First-principles data

Pd3PtSe4 (P42/m) was studied in HSE06, where its calculated E_gap equals 0.3 eV.

Within r2SCAN, VPtGa (P21/m) (remark: metallic, and in good metals electrons carry most of the heat) is found to have a B/G ratio of 3.44, a longitudinal acoustic velocity of 4.32 km s⁻¹, a v_t of 1.98 km s⁻¹, a v_m of 2.23 km s⁻¹, a T_D of 271 K and a minimum lattice thermal conductivity κ_min of 0.77 W/(m·K).

ScMo3 (Immm) was studied in r2SCAN, where its principal EFG component V_zz at the Sc site equals 1.34 ×10²¹ V/m², its Sc quadrupolar asymmetry parameter η_Q equals 0.74, its magnitude of e²qQ/h at the Sc site equals 7.14 MHz and its highest pure quadrupole resonance frequency of scandium equals 1.44 MHz.

Within r2SCAN, ZrNbRh6 (P63/mmc) is found to have an average imaginary part of the interband relative permittivity (800–2500 nm) of 52.